Calculated properties

HISS predicts that oxygen interstitial close to the amorphous HfO₂/amorphous In₃GaZn₂O₈ interface (4.3 Å deep in a-In₃GaZn₂O₈ from interface 2, coordination 2 In + 2 Zn (q = +2), 3 In + 1 Zn (q = -2)) (remark: one site in one model; a metastable level in HSE06; the defect moves or rebonds away from this site; the same calculation in HSE06 missed its lab check) has a +1/0 CTL referenced to the VBM of amorphous In₃GaZn₂O₈ of 1.84 eV.
r2SCAN predicts that H interstitial in amorphous In-Hf-O (In:Hf = 5:1) (number of atoms: 155, sample index: 5) (remark: a learned potential made the glass; the activation energy is too high, to judge by measurements on In-Ga-Zn oxides) has an E_m (long-range, from the deepest site), q = +1 of 1.09 eV.
optB88-vdW on rev-vdW-DF2 geometries predicts that an ordered monolayer of the phosphonic acid C6H2F5O3P (R-PO(OH)2 → RPO3H* + H*, R = pentafluorophenyl, H* on a surface anion) on clean monoclinic HfO₂(001) (surface density 1.9 molecules per nm², 1 in each cell) (remark: this kind of calculation missed its lab check; such changes were mostly too negative; the surface may rebuild to a lower form; protons moved, so the layer isn't quite the equation's product; includes a rearrangement of the surface; the reference surface relaxed to a lower form) has a WF shift vs. uncoated substrate (flat-band vacuum-level step) of -1.20 eV.
r2SCAN with HSE06 band edges predicts that W on the Al site (WAl) in ordered In₀.₂₅Al₀.₇₅As in P-43m (ordered alloy, at the chemical-potential limit that minimizes the defect formation energy, μ_W = 0 eV and μ_Al = -1.09 eV referenced to the elements) (remark: not checked against measurements) has a formation energy at the VBM for charge state +2 of 1.58 eV, a formation energy at the VBM for charge state +1 of 1.70 eV, a formation energy at the VBM for charge state 0 of 2.99 eV, a formation energy at the VBM for charge state -1 of 4.97 eV, a formation energy at the VBM for charge state -2 of 7.50 eV and an E_form (E_F at midgap) of 2.78 eV.
r2SCAN+rVV10 gives zinc-blende-type Al₀.₆₇Sc₀.₃₃N alloyed with Ca and Hf at cation fractions of 8.33% and 8.33%, respectively (fully relaxed Al₂₄Sc₁₆Hf₄Ca₄N₄₈ supercell, one special quasi-random structure) (remark: the same calculation in HSE06 missed its lab check) a theoretical band gap (counting any defect levels) of 2.31 eV.
PBE0-D3(BJ) on r2SCAN+rVV10 geometries gives one H2O molecule in amorphous GeO2 (at one cell's lowest site, centred 2.5 Å from the nearest atom of the undisturbed glass, closest contact H to O 2.04 Å) (remark: not checked against measurements; a learned potential made the glass) a dissolution energy (referenced to the free gas, negative if favorable) of -1.14 eV.
HSE06 on r2SCAN geometries predicts that an O atom (bonded to 1 Ga and 3 Zn; 3.18 Å from the defect) at an O vacancy holding one H (charge +1; as H on metal; the missing O was bonded to 3 Ga; nearest metals Ga at 1.9 Å, Ga at 2.4 Å, Ga at 2.8 Å, Zn at 2.9 Å and Zn at 3.4 Å) in amorphous Ga-Zn oxide (Ga:Zn = 1:1) (remark: such values missed their lab check; a learned potential made the glass) has a ¹⁷O QCC (C_Q) of 4.42 MHz.
r2SCAN-D4/SMD//B3LYP-D4 gives aqueous-phase scission of the aluminum–phosphorus bond in AlCl₂(H₂O)-PH₂ (a molecular model for AlP) by H₃PO₄ (3 additional explicit waters, etchant concentration 1 mol L⁻¹, via initial coordination of the entering ligand to the metal, not the lowest route located) (remark: this method missed its lab check; rough, as a constrained structure stands in for a saddle; the metal has fewer neighbors than in many solids, so may react far more easily than its film; the metal may hold too few waters; ωB97M-V's barriers on metals are below measured ones) a free energy of activation ΔG_act (25 °C, max. rise from reactants or any prior minimum) of 47.5 kJ/mol.
HSE06 predicts that the P–Be complex (PN–BeGa) in wurtzite gallium nitride (charge 0, spin 1/2, about Cs symmetry, nucleus: Ga with 4 N at 1.94 to 1.95 Å, 4.77 Å from the atom with the most spin, mean of 2 alike) (remark: the isotropic part lacks core polarization) has a gallium-69 contact hyperfine constant of 15.1 MHz and a dipolar hyperfine coupling T(⁶⁹Ga) (A∥ = A_iso + 2T) of 5.11 MHz.
r2SCAN + T-matrix and Boltzmann transport predicts that Cu on the C site (CuC) in 3C-silicon carbide in F-43m (charge q = 0, 2S = 3) (remark: this method missed its lab check; leaves out scattering by the defect's spin or reorientation; may not be converged in the phonon mesh) has a n_defect for a 10% reduction in κ_L at room temperature of 2.3e+18 per cm³ and a n_defect for a 50% reduction in κ_L at room temperature of 6.1e+19 per cm³.
PBEsol on HSE06 geometries gives Be in an interstitial position (Beᵢ) in diamond cubic silicon (charge +1, spin 1/2, about D3d symmetry, nucleus: Si with 4 Si at 2.35 to 2.36 Å, 5.92 Å from the atom with the most spin, mean of 2 alike) (remark: rough, as it's sensitive to the k-mesh; the isotropic part lacks core polarization) an isotropic part of the ²⁹Si hyperfine tensor of -5.42 MHz and a ²⁹Si dipolar hyperfine coupling T (A∥ = a_iso + 2T) of -0.57 MHz.
transition-state theory on HSE06-D3(BJ)//r2SCAN+rVV10 with a CCSD(T) cluster correction gives the reaction O-TiBr3* + H2O → O-TiBr2(OH)* + HBr (co-reactant's ligand exchange; following O-H* + TiBr4 → O-TiBr3* + HBr; the grafted Ti is bonded to one O of the surface) on α-cristobalite SiO2(101) with 4.9 single silanols per nm² (1.63 nm² cell) (remark: r2SCAN+rVV10 missed its lab check on barriers) a log10(k_f/s⁻¹) at 400 °C starting from the adsorbed pre-reaction complex of 4.8.
RPBE//rev-vdW-DF2 gives the surface reaction Al(N(CH₃)₂)2Cl(ads) → Al(N(CH₃)₂)Cl(ads) + N(CH₃)₂(ads) on Ni₂Al₃(10-11) with Al termination (remark: this method puts whole depositions too far uphill) an energy change of the surface reaction, each species adsorbed on its own of -0.03 eV.
PBEsol gives polar o-Hf₀.₅Zr₀.₅O₂ with 6.25% of the cations replaced by Ho and 1.56% of the O sites left vacant as compensation (fully relaxed, one Hf₁₅Zr₁₅Ho₂O₆₃ SQS, uniform shift-across (SA) switching path through Pbcm, O passing through the cation planes) (remark: not checked against measurements) an activation barrier for ferroelectric switching of 148.4 meV per formula unit, an energy offset of the reversed-polarization state from the starting state, without dopant migration of 3.3 meV per formula unit and a spontaneous polarisation along c, taken as half the switched charge of 66.3 μC/cm2.
PBEsol+SOC + Landauer transport predicts that Cu impurity at the fcc Ir Σ9 (221)[1-10] symmetric tilt GB (substituted for Ir, areal solute concentration 2.25 atoms/nm²) (remark: the same calculation in r2SCAN missed its lab check on pure metals' clean boundaries; may not be converged) has a solute-induced increase in specific grain boundary resistance of 0.034 fΩ m², an area-specific resistance of 0.706 fΩ m², an average electron reflection coefficient of 56.9 % and a Landauer G/A of 0.8063 ×10¹⁵ S/m².
PBEsol on HSE06 geometries gives an In-on-P antisite defect (InP) in zinc-blende indium phosphide in F-43m (charge +2, spin 1, about C3v symmetry, nucleus: In with 3 P at 2.52 to 2.55 Å and 1 In at 2.85 Å, 2.85 Å from the atom with the most spin, mean of 3 alike) (remark: the ground state is unsure; the isotropic part lacks core polarization) an A_iso(¹¹⁵In) of 98.2 MHz and an anisotropic ¹¹⁵In hyperfine interaction constant b (A∥ = a + 2b) of 39.2 MHz.
RPBE predicts that cadmium telluride (CdTe) in F-43m (under [221] uniaxial tensile stress) (remark: the same calculation in r2SCAN missed its lab check) has an ideal tensile strength (first maximum of the true stress) of 4.09 GPa.
G0W0@ωB97X-D3(BJ)//ωB97X-D3(BJ) gives gaseous AlHEt (name: ethylhydridoaluminium) (remark: not checked against measurements) a binding energy of occupied level 1 counted down from the HOMO, degenerate levels counted once of 7.6 eV, a binding energy of occupied level 2 counted down from the HOMO, degenerate levels counted once of 9.9 eV, a binding energy of occupied level 3 counted down from the HOMO, degenerate levels counted once of 10.4 eV, a binding energy of occupied level 4 counted down from the HOMO, degenerate levels counted once of 12.5 eV, a binding energy of occupied level 5 counted down from the HOMO, degenerate levels counted once of 12.7 eV and a binding energy of occupied level 6 counted down from the HOMO, degenerate levels counted once of 13.3 eV.
rev-vdW-DF2 predicts that AlH(CH₃)₂* scission to Al(CH₃)₂* + H* on Al-terminated RuAl (100) precovered by 3.1 C5H5 (Cp) nm⁻² (1.61 nm² of surface per periodic cell) (remark: this method puts whole depositions too far uphill; an adsorbed state may be short-lived) has an energy change of the surface reaction, each species adsorbed on its own of -0.06 eV.
RPBE//rev-vdW-DF2 gives H elimination, SiH₃N(C(CH₃)(NCH₃))(CH₃)* → SiH₂N(C(CH₃)(NCH₃))(CH₃)* + H*, on Ni/Si-terminated NiSi(010) (b < a < c axis convention) (remark: not checked against measurements) an energy change of the surface reaction, each species adsorbed on its own of -0.52 eV.
HSE06 gives an N dangling bond (backed by two Ga and one Al) with added F near the interface of Si3N4 on the polar faces of Al0.25Ga0.75N (1.0 Å into the Al0.25Ga0.75N from interface 2, the N face, (000-1), of Al0.25Ga0.75N against Si3N4) (remark: one site in one model; the defect moves or rebonds away from this site; the site was built around H, so may be tight; a lower structure may be missing; the passivant doesn't stay bonded at the defect; its depth differs with its charge; not checked against measurements) a final-minus-initial energy of the passivation reaction, exchanging atoms with molecular F₂, at E_F = E_v + E_g/2 of Al₀.₂₅Ga₀.₇₅N of -2.52 eV and a HF-based passivation reaction energy with 1/2 H₂ by-product (negative if exothermic), Fermi energy at mid-gap of Al₀.₂₅Ga₀.₇₅N of 0.39 eV.
HSE06 on r2SCAN+rVV10 geometries gives monoclinic (P21/c) HfO2 with Sc on 6.25% of the cation sites and compensating vacancies on 1.56% of the O sites (clamped to the polar phase's (001) plane at -1% biaxial strain, in its own lowest orientation, one quasi-random Hf30Sc2O63 cell) (remark: not checked against measurements) an E_HOMO − E_HOMO(polar Pca2_1 film), anion-aligned of -0.10 eV and a conduction band minimum relative to that of the polar Pca21 film (aligned at the anions) of 0.12 eV.
LAK on r2SCAN geometries gives GaAlAs₂ (space group P-4m2) in which Zn replaces 6.25% of the Al atoms (6.8×10²⁰ cm⁻³) (non-SOC calculation, ordered alloy host at its undoped r2SCAN lattice constants, periodic neutral impurity array) (remark: not checked against measurements) a band velocity at the Fermi surface normalized to the undoped band's (corrected for the dopant array's band folding) of 0.98, a spectral weight of the unfolded band at the Fermi surface of 91 %, a fraction of the band's weight on zinc at the Fermi surface of 3.2 % and a projection of the pristine host band onto the atom the dopant replaces, at the Fermi surface of 0.5 %.
PBEsol on r2SCAN geometries gives solute Ag atoms in dimolybdenum carbide (Mo₂C) in Pbcn (chemical potentials bounded by the elemental phases or spontaneous vacancy formation, competing compounds not considered) (remark: the same calculation in r2SCAN missed its lab check) a Mo-rich equilibrium activation enthalpy of diffusion via V_Mo, with its most stable site as the zero of energy of 5.52 eV and an equilibrium E_a for Mo-vacancy-assisted diffusion from the ground-state site, C-rich of 5.22 eV.
r2SCAN gives a Ga atom (bonded to 4 O and 1 H; to 4 O without the defect; 1.85 Å from the defect) at interstitial H (charge -1; as H on metal; nearest metals Ga at 1.6 Å, Ga at 1.8 Å, Ga at 2.8 Å, Ga at 2.8 Å and Ga at 3.0 Å) in Ga₂O₃ with an amorphous structure (remark: not checked against measurements; a learned potential made the glass; usually not the lowest form at this charge; includes a lasting rearrangement of the glass; without the cell's charged background, about 0.2 eV higher per unit of positive charge; with the core hole its sign may differ) a Ga 1s binding energy shift without final-state effects, relative to the Ga average in the defect-free film of 0.06 eV and an initial-state Ga 1s core-level shift (CLS) from the same atom's binding energy in the pristine structure of 0.38 eV.
DLPNO-CCSD(T)/CBS//B3LYP-D4 plus ωB97M-V/SMD solvation with no outer waters and a literature proton hydration energy predicts that the acid dissociation [Sn(C₂O₄)(H₂O)₂] ⇌ [Sn(C₂O₄)(OH)]⁻ + H₂O + H⁺ in aqueous solution (ligand, in any protonation state: oxalate) (remark: the same calculation in ωB97M-V/SMD missed its lab check; the method's mean absolute error on like measurements is 4.4 log units) has an acid dissociation constant (pKa) at 25 °C of 3.1.
r2SCAN gives a Ga atom (bonded to 4 O; 3.49 Å from the defect) at interstitial H (charge -1; as a hydroxyl; nearest metals Ga at 2.3 Å, Zn at 2.5 Å, Ga at 2.7 Å, Zn at 2.8 Å and Ga at 2.9 Å) in amorphous Ga-Zn oxide (Ga:Zn = 2:1) (remark: such values missed their lab check; a learned potential made the glass; metals trap two of the electrons) a nuclear quadrupole coupling constant C_Q of ⁷¹Ga of -14.2 MHz and a quadrupole asymmetry parameter η of 0.84.
r2SCAN gives an O atom (bonded to 1 In and 3 Zn; 3.61 Å from the defect) at an O vacancy holding one H (charge -1; as H on metal; the missing O was bonded to 1 Ga and 3 Zn; nearest metals Ga at 1.8 Å, Zn at 2.0 Å, Zn at 2.0 Å, Zn at 2.6 Å and In at 3.3 Å) in amorphous mixed oxide of indium, gallium and zinc in the atomic proportions 1:3:6 (remark: not checked against measurements; a learned potential made the glass; it may ionize in a larger cell; metals trap two of the electrons, and in HSE06 such forms are almost never as stable as charge +1; without the cell's charged background, about 0.2 eV higher per unit of positive charge; with the core hole its sign may differ) an O 1s binding energy shift without final-state effects, relative to the O average in the defect-free film of -0.32 eV and an initial-state O 1s core-level shift (CLS) from the same atom's binding energy in the pristine structure of -0.07 eV.
r2SCAN gives Sr on the Al site (SrAl) in YAl₃N₄ in Cm (ordered-alloy cell, site 2a, N coordination number 4, mean interatomic distance to these N atoms 1.96 Å) (remark: a lower state may be missing) an unpaired electron number in the q = 0 state of 1 and an unpaired electron number in the q = -1 state of 0.0.
r2SCAN+rVV10 gives one N2 molecule in amorphous-phase SnO₂ (at one cell's bottleneck, in a ring of 5 Sn and 5 O atoms, centred 1.75 Å from the nearest atom of the undisturbed glass, closest contact N to O 2.25 Å, at the transition state) (remark: a learned potential made the glass; bonds of the glass change; for the intact gas, which may also react with the glass) a Bader charge q_mol of the molecule of -0.15 e, a bond distance within the molecule of 1.119 Å, a largest single-atom displacement of the glass network of 0.58 Å and an E_strain (glass) of 2.18 eV.
r2SCAN gives zirconium carbide (ZrC) in Fm-3m (under [110] uniaxial tensile stress) (remark: past the first instability in r2SCAN) a lateral strain ε_lat parallel to [001] at 15% axial extension of -2.9 %, a lateral strain ε_lat parallel to [001] at 17.5% axial extension of -3.3 %, a lateral strain ε_lat parallel to [001] at 20% axial extension of -3.8 %, a lateral strain ε_lat parallel to [001] at 22.5% axial extension of -4.2 %, a lateral strain ε_lat parallel to [001] at 25% axial extension of -4.6 % and a lateral strain ε_lat parallel to [001] at 27.5% axial extension of -4.9 %.
HSE06 ΔSCF on r2SCAN+rVV10 geometries predicts that a C atom (bonded to 3 H and C) of intact adsorbed EtNH2 on amorphous Al2O3 with 7.2 OH per nm² (coverage 0.90 per nm²) (remark: not checked against measurements; one small patch, and a learned potential made the glass; the surface is metastable, as it has a lower form) has a core-level C 1s binding-energy shift (relative to C bonded to 3 H and C in gaseous EtNH2) of 0.48 eV.